First-principles data

## Mn3Fe3Co2Ni2 (P4mm), -1.5% biaxial strain in the (001) plane
SevenNet-l3i5 (machine-learned potential) results
E(ε) − E(0): 3.019 meV atom⁻¹
avg. in-plane stress (+ = tension): -3.687 GPa

## trigonal CaF6InV (P312), uniaxial [0001] strain of +2%
PET-OMat-S (machine-learned potential) results
E(ε) − E(0): 0.407 meV atom⁻¹
uniaxial stress (tension positive): 0.356 GPa

## YSc4Ir5 (P4/mmm), +1.6% biaxial strain in the (001) plane
PET-OMat-S (machine-learned potential) results
E(ε) − E(0): 5.134 meV atom⁻¹
avg. in-plane stress (+ = tension): 2.783 GPa

## PbTe (P63/mmc), +2% uniaxial strain along [0001], other dimensions held
SCAN results
E(ε) − E(0): 2.907 meV atom⁻¹
uniaxial stress (tension positive): 1.472 GPa

## orthorhombic LaO4Y2 (Cmcm), ε_biax = +1.5% in the (001) plane, all other strains zero
HSE06 hybrid DFT results
E(ε) − E(0): 7.194 meV atom⁻¹
avg. in-plane stress (+ = tension): 5.093 GPa

## trigonal Al3C2NTi9 (P-3m1), ε_biax = -3.6% in the (10-10) plane, all other strains zero
MACE-MPA-0 (machine-learned potential) results
E(ε) − E(0): 49.08 meV atom⁻¹
avg. in-plane stress (+ = tension): -17.29 GPa

## rhombohedral Co2ILiO6 (R3), +1.5% equibiaxial strain in (10-10)
CHGNet 0.3.0 (machine-learned potential) results
remark: doubtful: the cells may differ in a second way, such as a distortion that only some of them made, so their differences needn't come from the stated change
E(ε) − E(0): -15.34 meV atom⁻¹
avg. in-plane stress (+ = tension): -1.163 GPa

## delta-Al3Pd2, uniaxial [1-100] strain of +1%
MEAM (force field) results
E(ε) − E(0): 0.419 meV atom⁻¹
uniaxial stress (tension positive): 0.894 GPa

## rhombohedral Cd2SSe (R-3m), [1-100], [11-20] shear strain component = +3%
r2SCAN meta-GGA results
E(ε) − E(0): 2.219 meV atom⁻¹
shear stress σs: 1.068 GPa

## keatite (SiO2) (P43212), -4.5% uniaxial strain along [110], other dimensions held
PET-OMat-S (machine-learned potential) results
E(ε) − E(0): 13.15 meV atom⁻¹
uniaxial stress (tension positive): -6.152 GPa

## tetragonal Br2CsNa (P4/nmm), +0.75% equibiaxial strain in (001)
PET-OMAD-S (machine-learned potential) results
E(ε) − E(0): 0.415 meV atom⁻¹
avg. in-plane stress (+ = tension): 0.235 GPa

## rhombohedral Bi2O6SnZr (R3), [0001], [1-100] shear strain component = +1.5%
r2SCAN meta-GGA results
E(ε) − E(0): 0.104 meV atom⁻¹
shear stress σs: 0.146 GPa

## rhombohedral FeO6Sc2V (R3), -2.4% equibiaxial strain in (0001)
PET-OMat-S (machine-learned potential) results
E(ε) − E(0): 14.23 meV atom⁻¹
avg. in-plane stress (+ = tension): -8.474 GPa

## Bi2InO4F (C2/m), +1.6% biaxial strain in the (001) plane
MACE-MPA-0 (machine-learned potential) results
E(ε) − E(0): 3.601 meV atom⁻¹
avg. in-plane stress (+ = tension): 2.384 GPa

## trigonal Pd2Zn3 (P-3m1), +3% equibiaxial strain in (0001)
SevenNet-0 (machine-learned potential) results
E(ε) − E(0): 14.36 meV atom⁻¹
avg. in-plane stress (+ = tension): 4.597 GPa

## rhombohedral Bi4SSeTe4 (R3m), uniaxial [11-20] strain of -1%
GFN1-xTB (tight binding) results
E(ε) − E(0): 0.060 meV atom⁻¹
uniaxial stress (tension positive): -0.234 GPa